B3LYP-D4/C-PCM predicts that the third transition state in the aqueous cleavage of the Si-O bond of Si(CH3)F2-OSiH3 (a cluster model of a low-k organosilicate) by HF with H3O⁺ (3 further explicit waters, etchant at 1 mol/L, its parts already together, associative path; at this point: Si-O breaks) has a silicon–oxygen separation along the bond to the leaving group of 2.164 angstrom and a magnitude of the imaginary vibrational frequency of 86 cm-1. DFT (r2SCAN) predicts that a Ga atom (bonded to 5 O; 3.01 Å from the defect) at an O vacancy holding two H (charge 0; as two H on metals; the missing O was bonded to 3 Ga; nearest metals Ga at 1.9 Å, Ga at 2.1 Å, Ga at 2.6 Å, Ga at 3.0 Å and Ga at 3.4 Å) in amorphous Ga-Zn-O with Ga:Zn = 5:1 (remark: not checked against measurements; a learned potential made the glass; with the core hole its sign may differ) has a Ga 1s XPS binding energy shift (initial-state approximation) referenced to the mean of all Ga sites in the defect-free film of -0.04 eV and an initial-state Ga 1s core-level binding energy shift relative to the same atom in the defect-free structure of -0.07 eV. optB88-vdW//rev-vdW-DF2 predicts that CHC(ads) on (Al,Co)-terminated CoAl(110) with O preadsorbed at 6.6 nm⁻² (A = 0.91 nm²) (remark: the same calculation in rev-vdW-DF2 missed its lab check on clean surfaces) has a formation energy with CH4(g) and H2(g) as reference states of 2.38 eV and a change in E_ads with respect to the pristine surface (positive = less strongly bound) of -0.07 eV. LC-ωPBE-D3(BJ)/SMD//B3LYP-D4 with no outer waters and a literature proton hydration energy gives the aqueous equilibrium [Co(C2H5O7P2)(H2O)3] ⇌ [Co(C2H4O7P2)(H2O)3]⁻ + H⁺ (ligand, in any protonation state: 1-hydroxyethane-1,1-diphosphonate) (remark: the same calculation in ωB97M-V/SMD missed its lab check; the method's mean absolute error on like measurements is 4.1 log units; a ligand is largely a radical, so the oxidation state is only formal) a −log₁₀ Ka (T = 25 °C) of 2.4. HSE06 on r2SCAN geometries gives an O atom (bonded to 3 Ga; 3.76 Å from the defect) at an O vacancy holding one H (charge +1; as H on metal; the missing O was bonded to 3 Ga; nearest metals Ga at 1.8 Å, Ga at 2.2 Å, Ga at 2.3 Å, Ga at 3.1 Å and Ga at 3.6 Å) in a-Ga2O3 (remark: such values missed their lab check; a learned potential made the glass) a ¹⁷O quadrupole coupling C_Q (eQV_zz/h) of 5.15 MHz. hybrid DFT (HSE06) gives Rh on Hf's site in HfO2 in Pca21 (remark: less sure for a partly filled d or f shell; an unsure finite-size correction; the host's gap may be too narrow) a (3-/5-) thermodynamic transition level above the valence band edge of 5.02 eV and a (3-/5-) thermodynamic transition level below the conduction band edge of 1.07 eV. DFT (PBEsol) gives the band of the C-H stretch of CH bonded to two C and O (one mode per cell) at the reacting site after the step O-AlMe(OiPr)* + H2O → O-Al(OH)(OiPr)* + CH4 (earlier: AlMe2(OiPr) monomer binds at O-H and loses Me as CH4) on amorphous InGaZnO4 with 6.9 OH per nm² (1.2 nm² cell) (remark: not checked against measurements; one small patch, and a learned potential made the glass; the product may have lower forms; rough, from few k-points) a total in-plane IR intensity per cell (both components added) of 2.0 km/mol. RPBE//rev-vdW-DF2 gives the loss of one O atom from adsorbed RuOF4 to the Ru(0001) surface, leaving RuF4* and O*, at a silicon precoverage of 11.8 atoms per nm² (A = 1.02 nm²) (remark: the layer has a lower arrangement that the search missed; the surface itself rearranges; no saddle was found on the path; further bonds break past the saddle) an E_max of the proposed path vs. gas-phase reactant of -5.79 eV and a change in peak energy of the proposed reaction pathway from the clean surface, both referenced to the gas phase of -2.85 eV. RPBE//r2SCAN+rVV10 predicts that the reaction 1/2 S2(g) → S(surface) on rearranged form of bare C54-TiSi2(001), after adsorbing 11.5 S per nm² (1.57 nm² cell) (remark: not checked against measurements; a rebuilt layer, which a real surface needn't reach) has an average reaction energy from zero to this coverage of -1.66 eV and an average reaction energy from 7.7 per nm² to this coverage of -1.01 eV. r2SCAN-D4//ωB97X-D3(BJ) predicts that the vapor-phase ligand metathesis of MoO2Br2 with In(CH3)3 giving MoO2(CH3)Br and In(CH3)2Br (remark: not checked against measurements) has a ΔH_rxn at 298 K of -51.1 kJ mol⁻¹. binary-encounter-Bethe (BEB) theory on G0W0 levels//ωB97X-D3(BJ) gives gaseous TiCl4(SMe2) (name: tetrachloro(dimethyl sulfide)titanium) (remark: not checked against measurements) an electron-impact total ionization cross section (TICS) at 100 eV of 26.3 Å², an electron-impact total ionization cross section (TICS) at 200 eV of 20.4 Å², an electron-impact total ionization cross section (TICS) at 500 eV of 11.7 Å² and an electron-impact total ionization cross section (TICS) at 1000 eV of 7.03 Å². DFT (r2SCAN) predicts that a Zn atom (bonded to 4 O; 3.84 Å from the defect) at interstitial H (charge -1; as a hydroxyl; nearest metals Zn at 2.4 Å, Zn at 2.5 Å, Zn at 2.5 Å, Zn at 2.8 Å and Zn at 3.1 Å) in amorphous Ga-Zn-O with Ga:Zn = 1:5 (remark: such values missed their lab check; a learned potential made the glass; it may ionize in a larger cell; metals trap two of the electrons, and in HSE06 such forms are almost never as stable as charge +1) has a C_Q (e²qQ/h) of ⁶⁷Zn of 31.3 MHz and an electric field gradient asymmetry parameter of 0.20. transition-state theory on rev-vdW-DF2//r2SCAN+rVV10 predicts that the reaction AsH3(g) → AsH2* + H* (dissociative adsorption; AsH2 goes to the Ga atom and H to the As atom) at two bonded surface atoms (bare Ga and bare As) on +1.5% biaxially strained clean GaAs(110) (surface supercell of 1.39 nm²) (remark: r2SCAN+rVV10 missed its lab check on barriers) has a log10 of the rate in s⁻¹ per unoccupied site for gas-phase reactant at 1 Torr crossing the barrier at 400 °C of -2.2, a log10 of the rate in s⁻¹ per unoccupied site for gas-phase reactant at 1 Torr crossing the barrier at 550 °C of -1.3, a log10 of the rate in s⁻¹ per unoccupied site for gas-phase reactant at 1 Torr crossing the barrier at 700 °C of -0.6, a log₁₀ of the first-order rate constant for reaction from the adsorbed state, in s⁻¹, at 400 °C of 4.6, a log₁₀ of the first-order rate constant for reaction from the adsorbed state, in s⁻¹, at 550 °C of 6.0 and a log₁₀ of the first-order rate constant for reaction from the adsorbed state, in s⁻¹, at 700 °C of 7.0. PW6B95-D3(BJ)//ωB97X-D3(BJ) gives an intermediate of the gas-phase ligand exchange Ti(CH3)2Cp2 + AlH3 → TiH(CH3)2Cp + AlH2Cp (spin singlet, original and newly formed bonds coexisting) (remark: not checked against measurements) a ΔH(298 K) relative to separated reactants of -7.2 kJ mol⁻¹. RPBE//r2SCAN+rVV10 predicts that the etch step SOCl2(g) → Cl (on 1 Ni) + SOCl (on 2 Ni and 1 O), with the surface's Ni-O parted (SOCl2 breaking its S-Cl bond) on bare NiO(100) (1.38 nm² cell) (remark: not checked against measurements; no Hubbard U; the path starts from an adduct; the saddle covers only a later part of the step; the saddle covers only part of the step; the saddle may be that of another motion) has a barrier height for the reverse reaction of 0.10 eV. TASK gives an interstitial H atom close to the interface of HfO2/SiO2 with Si0.75Ge0.25(001) pseudomorphically strained to Si (0.0 Å into the Si0.75Ge0.25 from interface 1, the upper (001) face of Si0.75Ge0.25 against SiO2, bonded to 1 Ge + 1 Si at charge +1, bonded to 1 Si at charge -1) (remark: one site in one model; the same calculation in HSE06 missed its lab check) a Hubbard U of the defect level, U_eff, with q = 0 as the middle charge state of 0.06 eV. DFT (r2SCAN) gives Pd2Si in P-62m (Fe2P structure, sheared on the (0001) plane in the [-12-10] direction, all other stresses zero) a strain perpendicular to the slip plane at a shear strain of 1.4% of 0.0 %, a strain perpendicular to the slip plane at a shear strain of 3.5% of 0.4 %, a strain perpendicular to the slip plane at a shear strain of 7% of 1.5 %, a strain perpendicular to the slip plane at a shear strain of 10.5% of 3.0 %, a strain perpendicular to the slip plane at a shear strain of 12.2% of 3.8 % and a strain perpendicular to the slip plane at a shear strain of 14% of 4.7 %. rev-vdW-DF2 predicts that the band of the bend of CH bonded to two C and two Mo (mixed with the C-C stretch of CH bonded to two C and two Mo; the 3rd highest in wavenumber of 7 such; 2 modes per cell) at the reacting site after the step RuCp2 → Ru(C5H5)* + C5H5* on Mo(110) with no preadsorbed species (simulation cell of 1.1 nm²) (remark: not checked against measurements; the product may have lower forms) has an integrated IR absorption intensity per cell, polarised along the surface normal of 0.1 km/mol. LAK on r2SCAN geometries predicts that InGaZnO4 (R3m) containing 1.4×10²¹ cm⁻³ of Re_In defects (11.1% of In sites) (crystal with separate Ga and Zn layers, neutral dopants in a periodic supercell, undoped r2SCAN lattice parameters, without SOC) (remark: not checked against measurements; one dopant per cell can't show mixed charge states) has a number of free electrons donated by each dopant atom of 1. hybrid DFT (HSE06) gives substitutional Ti on the Mg site (Ti_Mg) in ordered Mg0.75Cd0.25Te in P-43m (ordered phase of the alloy) (remark: a charge may not be stable; this method missed its lab check) a maximum stable charge state of 2 e. harmonic transition-state theory on optB88-vdW//rev-vdW-DF2 gives the reaction Si2H6* → 2 SiH3* on Rh(111) precovered with 2.5 Me-amd per nm² (1.57 nm² cell, Me-amd: N,N'-dimethylacetamidinate) (remark: the same calculation in rev-vdW-DF2 missed its lab check on clean surfaces' barriers; the path may rise further; only an estimate, as no saddle converged; further bonds break past the saddle) a base-10 logarithm of the reaction probability per incident gas molecule at 300 °C, if not blocked by the layer of -0.7. ωB97X-D3(BJ) predicts that the vapor-phase ligand metathesis of Ta(CH3O)5 with SiH2Cl2 giving Ta(CH3O)4Cl and SiH2ClOCH3 has a relative entropy ΔS of the singlet TS in step 2 of 2 at 298 K and 1 bar (separated reactants as zero) of -208.7 J/(mol K) and a ZPE contribution to ΔH‡ referenced to infinitely separated reactants (singlet channel, step 2 of 2) of 8.2 kJ mol⁻¹. rev-vdW-DF2 gives the band of the O-H stretch of OH bonded to Si (one mode per cell) at the reacting site before the step Hf-O-H* + ZrCl4 → Hf-O-ZrCl3* + HCl (earlier: HfCl4 binds at O-H and loses Cl as HCl, then H2O replaces the grafted group's Cl with OH, releasing HCl (three times)) on (101)-oriented alpha-cristobalite SiO2 with 4.9 Q3 Si-OH surface sites per nm² (simulation cell of 1.6 nm²) (remark: such values missed their lab check in r2SCAN+rVV10) a harmonic wavenumber of 3654 cm-1. r2SCAN+rVV10 predicts that a 3-atom In cluster on monolayer 1T-HfS2 (lowest form found, unreacted with the surface) (remark: this method missed its lab check) has a per-atom dissociation energy of the supported cluster into isolated adatoms of -0.13 eV, an adatom detachment energy (one atom, final state an isolated adatom) of -0.20 eV and an Eb = (E_slab + n E_atom − E_cluster/slab)/n of 2.13 eV. r2SCAN-D4//ωB97X-D3(BJ) predicts that the gas-phase protolysis MoCp2Cl2 + CH3OH → Mo(CH3O)Cp2Cl + HCl (remark: the same calculation in ωB97M-V missed its lab check on activation energies) has an activation enthalpy at 298 K relative to the separated reactants on the singlet surface of 85.3 kJ mol⁻¹. DFT (r2SCAN) predicts that substitutional Ag on the B site (Ag_B) in Al7BN8 in Cm (ordered phase of the alloy) (remark: the spin is unsure) has an unpaired electron number in the q = -1 state of 1, an unpaired electron number in the q = -2 state of 0.0 and an on-site magnetic moment of Ag in the -1 charge state, integrated over the PAW sphere of 0.27 Bohr magnetons. DFT (r2SCAN) predicts that vacancy-mediated Au diffusion in CW in P-6m2 (C-site substitutional–vacancy pair, vacancy also on the C site) has a Bader charge on Au in the most stable configuration of -0.73 e, a μ(Au) in the lowest-energy state of 0 Bohr magnetons, a ground-state relaxation volume of 14.4 Å^3, a shortest Au–W interatomic distance in the most stable configuration of 2.41 angstrom and a shortest Au–C interatomic distance in the most stable configuration of 2.49 angstrom. r2SCAN+rVV10 predicts that the band of the antisymmetric N-C stretch of CH3 bonded to N (one mode per cell) at the reacting site after the step SiMe3(NMe2) → SiMe3* + NMe2* on GaN(10-10) (bare) (simulation cell of 1.0 nm²) (remark: the product may have lower forms) has a mean length of the bonds involved in the stretch of 1.446 angstrom and a longitudinal interatomic force constant (Cartesian IFC) of the bond of 20.8 eV/Å². r2SCAN-D4/SMD//B3LYP-D4 predicts that the H3PO4-aided aqueous reaction of water with the SiO2 model cluster Si(OH)3-OSi(OH)2F that breaks the Si–O bond (with 3 extra explicit water molecules and 1 M etchant, via an associative route) (remark: this method missed its lab check) has a Gibbs free energy of the reactant complex relative to the separated reactants at 25 °C of -6.6 kJ mol⁻¹, a ΔG‡(TS1) vs. separated reactants (Si–O formation, 25 °C) of 53.2 kJ mol⁻¹, a free energy of the adduct intermediate relative to the isolated reactants at 25 °C of 47.7 kJ mol⁻¹, a relative Gibbs energy of TS2 at 25 °C (Si-O cleavage and 2 H transfers, separated reactants set to zero) of 53.1 kJ mol⁻¹ and a relative free energy of the product complex (PC) at 25 °C, with the sum of the isolated reactants set to zero of 11.2 kJ mol⁻¹. a mean-field microkinetic model on rev-vdW-DF2 (worse than guessing on published processes) gives thermal ALD of NiAl on Al-terminated NiAl(100) from Ni(dmap)2, then Al(C2H5)3 (doses: 10 Pa for 2 s then 100 Pa for 10 s, with 5 s purges, dmap: 1-dimethylamino-2-propoxide) (remark: this model missed its lab check; growth from the precursor alone may be false; the precursor already loosens a ligand as it lands; the model has no sink for the precursor's carbon, so any that stays limits growth; saturation is unsure, as dense layers rebuild the surface; by-products leave only because the model's crowding weakens their binding; unlimited, CVD-like growth from an endless supply of gas, off the film's composition, with solid C favoured; the co-reactant alone keeps depositing its own metal) a net GPC (Al, 200 °C) of 49 atoms/nm² and a net GPC (Ni, 200 °C) of 2000 atoms/nm². ωB97M-V/SMD//B3LYP-D4 gives Si-N cleavage by F⁻(aq) + NH4⁺(aq) in Si(NH2)F2-NHSiH3 (SiN cluster model) (3 more waters included explicitly, 1 mol dm⁻³ etchant with its components already associated, proceeds associatively) (remark: this method missed its lab check; probably overstates the barrier, as another protonated group would leave first; ωB97M-V's Si-N barriers are far below those from measured etch rates) an electronic part (gas phase) of the Gibbs activation barrier at 25 °C of 36.8 kJ mol⁻¹, an implicit solvation term in ΔG‡ (25 °C) of -3.8 kJ mol⁻¹, a zero-point component ΔE_ZPE of the Gibbs activation energy at 25 °C of -5.3 kJ mol⁻¹, a thermal contribution to the activation enthalpy (excluding zero-point energy) at 25 °C of -0.1 kJ mol⁻¹ and a −TΔS‡ at 25 °C of 0.7 kJ mol⁻¹. hybrid DFT (HSE06) predicts that Os on Ge's site in rutile GeO2 in P42/mnm (charge 0, spin 1, about D2h symmetry, nucleus: Ge with 6 O at 1.86 to 1.93 Å, 2.93 Å from the atom with the most spin, mean of 2 alike) (remark: the isotropic part lacks core polarization) has a smallest-magnitude principal value of the ⁷³Ge hyperfine tensor of 4.09 MHz, a ⁷³Ge principal hyperfine coupling constant of intermediate magnitude of 4.18 MHz and a principal component of A(⁷³Ge) with the largest absolute value of 4.38 MHz.